Computed values

K2Tl3InI6 (space group C2/m)
functional: r2SCAN+rVV10
ΔH_f: -0.99 eV/atom

Hf2AlN (space group R-3m)
functional: r2SCAN meta-GGA
modulus of the aluminum nuclear quadrupole coupling e²Qq/h: 17.9 MHz
highest pure quadrupole resonance frequency of aluminum: 5.37 MHz
EFG V_zz (N): -0.06 ×10²¹ V/m²
EFG asymmetry parameter η at the N site: 0.00
modulus of the nitrogen nuclear quadrupole coupling e²Qq/h: 0.030 MHz
highest pure quadrupole resonance frequency of nitrogen: 0.022 MHz

ScPdAs (space group P63mc)
functional: r2SCAN meta-GGA
ΔH_f: -1.14 eV/atom

Ra2Ca2Bi2S (space group I4/mmm)
functional: r2SCAN+rVV10
average partial charge on radium by Bader partitioning: 1.32 e
average partial charge on calcium by Bader partitioning: 1.42 e
average partial charge on bismuth by Bader partitioning: -1.95 e
average partial charge on sulfur by Bader partitioning: -1.57 e

Ir4Sn3Si (space group Pm)
functional: r2SCAN meta-GGA
ΔH_f: -0.30 eV/atom

CaPd3 (space group Pm-3m)
functional: r2SCAN meta-GGA
color coordinate L*: 76
CIE a*: -4
CIE b*: 5
C*: 6

NpAsS (space group P21/m)
functional: r2SCAN meta-GGA
EFG V_zz (As): -30.3 ×10²¹ V/m²
EFG asymmetry parameter η at the As site: 0.20
modulus of the arsenic nuclear quadrupole coupling e²Qq/h: 228 MHz
highest pure quadrupole resonance frequency of arsenic: 115 MHz
EFG V_zz (S): -1.75 ×10²¹ V/m²
EFG asymmetry parameter η at the S site: 0.08

C2H6FeO6 (space group P21/c)
functional: r2SCAN+U+rVV10
closest H–O contact distance: 0.98 Å
closest H–C contact distance: 1.10 Å
closest C–O contact distance: 1.25 Å
closest Fe–O contact distance: 2.07 Å